DFT results

## Au2InSn (Pmmn), (100) surface, 4.2 Å film
GGA-PBEsol results
DOS within ~0.2 eV of EF: 0.440 states/eV per atom

## Fe2Co3Ga (P-3m1), (10-10) surface, 10.3 Å film
HSE results
DOS within ~0.2 eV of EF: 0.162 states/eV per atom
spin polarisation of the electronic states near the Fermi level: 56.06 %
maximum site-projected spin moment: 3.406 Bohr magnetons

## ZrTa5C6(0 1 0) slab (Cmmm, No. 65), t_film = 6.7 Å
mTASK results
DOS within ~0.2 eV of EF: 0.286 states/eV per atom

## In4Sn (P4/nbm), (100) surface, 12.9 Å film
r²SCAN results
remark: doubtful
DOS within ~0.2 eV of EF: 0.473 states/eV per atom

## Fe2Co3Pt4 (C2/m, No. 12)
EV93 results
DOS within ~0.2 eV of EF: 0.831 states/eV per atom
spin polarisation of the electronic states near the Fermi level: -57.26 %
maximum site-projected spin moment: 3.009 Bohr magnetons

## Ca2Ni(0 1 0) slab (Pnma, No. 62), t_film = 9.9 Å
OFR2 results
DOS within ~0.2 eV of EF: 0.884 states/eV per atom

## Fe2CoPtNi2(1 1 0) slab (P4mm, No. 99), t_film = 7.3 Å
HSE results
DOS within ~0.2 eV of EF: 0.306 states/eV per atom
spin polarisation of the electronic states near the Fermi level: -15.08 %
maximum site-projected spin moment: 3.356 Bohr magnetons

## Ta2W3, thin (001)-oriented layer, ≈8-Å-thick layer, film plane {100} in the underlying cubic frame, outermost W exchanged for Nb
r²SCAN results
DOS within ~0.2 eV of EF: 1.082 states/eV per atom